DFT results

Formula & Space group & System & Functional & Remark & Surface energy [J/m2] & experiment \\
\hline
GeLa$_{6}$Te$_{5}$ (010) & No. 12 & 20.2 Å film & r2SCAN & - & 0.7 & - \\
LaFeAl4 & Pmma & (001) surface, 6.9 Å film & PBEsol & - & 1.3 & - \\
Al$_{3}$Hf$_{3}$IrSi$_{2}$ (10$\bar{1}$0) & No. 189 & 17.0 Å film & PET-OMat-S (machine-learned potential) & - & 1.6 & - \\
Ti4AlSnC2 & P-6m2 & (11-20) surface, 6.2 Å film & r2SCAN & - & 2.3 & - \\
Au$_{2}$Cu$_{3}$ (0001) & No. 166 & 7.1 Å film & HSE12 & doubtful: it includes the strain energy of another functional's geometry & 1.2 & Cu0.6Au0.4 (alloy): mean surface energy 0.93 J/m² (1123 K) \\
GeRu$_{2}$Ta (100) & No. 139 & 10.3 Å film & PET-OMAD-S (machine-learned potential) & - & 2.2 & - \\
CuPtZr$_{4}$ (110) & No. 123 & 9.3 Å film & r²SCAN+SOC & doubtful: it includes the strain energy of another functional's geometry & 1.8 & - \\
VMo11 & Immm & (001) surface, 19.8 Å film & HSE06 & doubtful: it includes the strain energy of another functional's geometry & 3.2 & - \\
Ti4TaRu5 & P4/mmm & (110) surface, 6.5 Å film & r²SCAN+SOC & - & 2.7 & - \\
Ni$_{3}$Ru$_{5}$ (11$\bar{2}$0) & No. 156 & 5.3 Å film & PBEsol & - & 3.3 & - \\
Al$_{3}$Cu$_{8}$ (100) & No. 12 & 4.0 Å film & PET-OMat-S (machine-learned potential) & - & 1.7 & - \\
BiGe$_{2}$HfO$_{8}$ (100) & No. 119 & 3.4 Å film & r²SCAN+D3(BJ) & - & 1.0 & - \\
InTa$_{4}$ (001) & No. 87 & 6.9 Å film & WC & doubtful: it includes the strain energy of another functional's geometry & 2.5 & - \\
FeKMo$_{2}$O$_{8}$ (10$\bar{1}$0) & No. 164 & 4.9 Å film & PET-OMat-S (machine-learned potential) & - & 1.9 & - \\
Co$_{2}$Ga$_{4}$IrNi (10$\bar{1}$0) & No. 166 & 5.9 Å film & r2SCAN & - & 1.7 & - \\
AgAl$_{7}$ (11$\bar{2}$0) & No. 166 & 4.3 Å film & HSE06 & doubtful: it includes the strain energy of another functional's geometry & 1.0 & - \\
ordered Ba$_{0.5}$Ca$_{1.5}$Ge (110) & No. 26 & 8.6 Å film & optPBE-vdW & doubtful: it includes the strain energy of another functional's geometry & 0.7 & - \\
C$_{3}$OTi$_{4}$ (11$\bar{2}$0) & No. 166 & 4.6 Å film & MACE-MPA-0 (machine-learned potential) & - & 3.2 & - \\
MgCdSSe & Cm & (010) surface, 10.4 Å film & PBEsol & - & 0.4 & - \\
ordered Hf$_{0.5}$Zr$_{0.5}$Sb$_{0.5}$As$_{0.5}$ (11$\bar{2}$0) & No. 164 & 3.9 Å film & PBEsol & - & 1.2 & - \\
CaCu$_{2}$Ge$_{2}$Y (11$\bar{2}$0) & No. 164 & 8.4 Å film & HISS & doubtful: it includes the strain energy of another functional's geometry & 1.3 & - \\
OSn$_{2}$Ti$_{6}$ (0001) & No. 164 & 9.4 Å film & PBEsol & - & 2.0 & - \\
KCN & Pmmn & (001) surface, 15.8 Å film & PBEsol & - & 0.3 & - \\
Ga$_{2}$LaY (110) & No. 123 & 15.3 Å film & PBEsol & - & 1.1 & - \\
SrCuMnSe3 & P21/m & (010) surface, 3.9 Å film & PBEsol & - & 0.4 & - \\
dibarium silicide (001) & No. 62 & 5.0 Å film & optB88-vdW & doubtful: it includes the strain energy of another functional's geometry & 0.4 & - \\
AlNaSe$_{2}$ (110) & No. 122 & 7.0 Å film & revTPSS & doubtful: it includes the strain energy of another functional's geometry & 0.4 & - \\
NiP$_{2}$Zr (100) & No. 129 & 7.2 Å film & r2SCAN & - & 1.7 & - \\
AlCaPt$_{2}$Si (100) & No. 129 & 8.3 Å film & PET-OMat-S (machine-learned potential) & - & 1.0 & - \\
ordered Hg$_{0.5}$Zn$_{0.5}$Te (100) & No. 33 & 7.7 Å film & PBEsol & - & 0.2 & - \\
B19 IrW (001) & No. 51 & 19.2 Å film & LDA & doubtful: it includes the strain energy of another functional's geometry & 3.0 & - \\
ordered Ta$_{0.5}$Nb$_{0.5}$P (010) & No. 7 & 14.1 Å film & MACE-MPA-0 (machine-learned potential) & - & 2.0 & - \\